First-principles data

[PBEsol] Sn2CuBaGe (space group I4mm): elastic stiffness coefficient c33 = 98.08 GPa, elastic stiffness coefficient c44 = 41.16 GPa, Γ-point frequency of the computational cell's topmost phonon branch = 201.9 1/cm, formation energy referenced to the I4mm phases of BaCuSn3 and BaCuGe3 = 7.565 meV/atom, Poisson's ratio (Voigt–Reuss–Hill average) = 0.267, vL (polycrystal) = 3.863 km/s
[PBEsol] PtCuCa2N (space group P4/mmm): elastic stiffness coefficient c33 = 247.1 GPa, elastic stiffness coefficient c44 = 37.94 GPa, Drude ħω_p (rms average over x, y and z) = 1.503 eV, ab-plane unscreened plasma frequency = 1.170 eV, free-carrier plasma energy in the c direction = 2.011 eV, directionally averaged resistivity–mean free path product = 65.41 10⁻¹⁶ Ω m²
[HSE06] lithium hexafluoroplumbate(IV) (space group P-31m): elastic stiffness coefficient c33 = 106.5 GPa, elastic stiffness coefficient c44 = 43.21 GPa, Poisson's ratio (Voigt–Reuss–Hill average) = 0.253, vL (polycrystal) = 4.371 km/s, polycrystalline transverse sound velocity = 2.512 km/s, θD from elastic constants = 368.6 K
[PBEsol] Sc2LaNO2 (space group P-3m1): elastic stiffness coefficient c33 = 317.2 GPa, elastic stiffness coefficient c44 = 130.4 GPa, Poisson's ratio (Voigt–Reuss–Hill average) = 0.210, vL (polycrystal) = 7.554 km/s, polycrystalline transverse sound velocity = 4.575 km/s, θD from elastic constants = 647.8 K